The reaction O-Y(MeCp)2* + H2O → O-Y(MeCp)(OH)* + MeCpH (co-reactant's ligand exchange; following O-H* + Y(MeCp)3 → O-Y(MeCp)2* + MeCpH; the grafted Y is bonded to one O and one OH of the surface) on α-cristobalite SiO2(101) at a hydroxyl coverage of 4.9 nm⁻² (one OH per silanol Si) (in-plane supercell area of 1.63 nm²) was studied in r2SCAN+rVV10, where its highest occupied level of the slab relative to the vacuum level after the reaction and removal of any gaseous product equals -6.01 eV, its position of the reacted slab's lowest empty electronic state relative to E_vac after release of any product gas equals -1.85 eV and its net change over the step in the simulation cell's out-of-plane dipole (positive outwards, initial surface to final surface, any gas-phase product removed) equals 0.00 e Å.